Simulation summary

- Mn$_2$Fe$_4$CoNi$_5$ in Pmm2, +1% uniaxial strain parallel to [010]: HSE DOS within ~0.4 eV of E$_F$ 0.385 states/eV per atom, DOS spin polarization near E$_F$ -44.45 %, largest atomic spin magnetic moment 3.754 Bohr magnetons
- Mg$_2$CdZnS$_4$ in P1: GGA-PBEsol hole effective mass m$_h$* harmonically averaged over directions 0.476 mₑ
- dicalcium manganate in I4/mmm: HSE (remark: not the ground state) largest atomic spin magnetic moment 2.619 Bohr magnetons [experimental value: ordered moment = 2 μB (tetragonal, for Mn, 4.2 K)]
- KLi$_2$IrH$_6$ in P$\bar{3}$m1: SevenNet-0 (machine-learned potential) lowest q = 0 optical phonon frequency ν$_{opt}$ (minus sign if imaginary) -151.3 cm^-1
- Sn$_4$Se$_5$ in I4/m: GGA-PBEsol DOS within ~0.2 eV of E$_F$ 0.497 states/eV per atom
- Na2SnI4 in Cmmm: GGA-PBEsol (remark: without LO-TO splitting) highest-frequency Γ mode without LO–TO splitting 164 cm^-1
- Sr$_4$PdCuZn$_2$ in P$\bar{6}$m2: rVV10 lowest q = 0 optical phonon frequency ν$_{opt}$ (minus sign if imaginary) 19.38 cm^-1
- tetragonal silicon(IV) sulfide in I$\bar{4}$2d, 3 GPa: DD-PBE0 calculated VBM–CBM gap 4.09 eV
- C$_{16}$H$_{10}$HgN$_4$O$_2$ in P$\bar{1}$, 4 GPa: r2SCAN+D3(BJ) longest Hg bond length in the first coordination shell 2.036 Å, volumetric strain -14.06 %
- RbY2TlSe4 in P-6m2: HSE12s calculated smallest direct gap 3.341 eV, hole effective mass m$_h$* harmonically averaged over directions 0.734 mₑ
- TiZr$_6$Bi in P3: HSEsol (remark: doubtful: it includes the strain energy of another functional's geometry) ΔE vs. Pm$\bar{3}$ order 0.497 meV/atom
- PtCo$_2$Pd in P3m1: DFT-LDA magnetization M 1.00 Bohr magnetons per atom